At the r2SCAN level, CrNbSi (10-10) (space group P-62m) (Nb-terminated, with Si beneath) shows an electron work function of 4.04 eV.
According to r2SCAN, Ni₂Mg₂La (010) (space group C2/m) (Ni2Mg2La-terminated, with Ni2Mg2La beneath) has an electron work function of 3.39 eV.